Calculated properties

Within HSE06, Cl on C's site next to Ti on Si's site in 4H-SiC (space group P63mc) (4H polytype, charge +1, spin 1, on the quasi-cubic site of C and the quasi-cubic site of Si, about Cs symmetry, nucleus: Cl with 3 Si at 2.24 to 2.57 Å and 1 Ti at 2.41 Å, part of the defect, 2.41 Å from the atom with the most spin) (remark: the ground state is unsure; the isotropic part lacks core polarization; in a test radical the isotropic part was over 25% off the all-electron value) is found to have a ³⁵Cl isotropic hyperfine coupling constant of 37.3 MHz and an anisotropic HFCC b for ³⁵Cl (A∥ = a_iso + 2b) of 0.62 MHz.